According to LDA, the (10-10) hexagonal Ti6SnSb2 surface in P-62m (6.2 Å thick layer) has a work function of 4.09 eV.
According to PBEsol, the (0001) rhombohedral PdAu8Zn6 surface in R-3 (10.6 Å thick layer) has a work function of 4.96 eV.
At the r2SCAN+SOC level, the (100) surface of SrRuPF in P4/nmm (6.0 Å film) shows a work function of 3.52 eV.
According to HSE06, the (10-10) hexagonal VIrGa surface in P-62m (18.6 Å thick layer) has a work function of 4.50 eV.
At the r2SCAN+SOC level, the (001) orthorhombic VW5Mo6 surface in Immm (19.9 Å thick layer) shows a work function of 4.72 eV.
At the HISS level, the (100) monoclinic ZrPd6Au2 surface in C2/m (8.4 Å thick layer) shows a work function of 4.70 eV.
According to optB88-vdW, the (100) surface of PdCrO4 in I41md (9.5 Å film) has a work function of 6.24 eV.
At the HSE06 level, a (10-10) film of Hf2Ni4ZnIn (about 7 Å thick, with Co for the outermost Ni) shows a work function of 4.19 eV.
According to HSE06, a neutral vacancy on the germanium sublattice (VGe) in a sheet of GST-124 (cell size N_atoms = 28) (remark: doubtful) has a work function of 5.56 eV.
At the HISS+SOC level, a (100) surface slab of Y2IrSi2 (thickness ≈ 13 Å, indices referred to the ordered cell, Sc substituted for the outermost Y) shows a work function of 3.95 eV.
At the HSE06 level, the (110) surface of W3Mo2Ge2Si8 in C2/m (7.8 Å film) shows a work function of 4.49 eV.
At the HSE06 level, the (100) surface of Cu7GaSi2 in I4/mmm (5.9 Å film) (remark: doubtful) shows a work function of 4.51 eV.